First-principles data

We ran rVV10 on Ge6SnSe8 in R-3 and found that its C33 is 30.94 GPa, its C44 is 4.84 GPa and its Poisson's ratio (Hill) is 0.325.
When Ti10Ge7 in P-31m is calculated with PBEsol, the DOS near EF (about ±0.4 eV) is 0.735 states/eV per atom.
We ran SevenNet-l3i5 (machine-learned potential) on Ca4Sr4Si3Ge in I4mm and found that its volume per atom is 31.7 Å³/atom.
When the (100) surface of HfFeP in Pnma (9.3 Å film) is calculated with PBEsol, the E_surf is 2.71 J m⁻².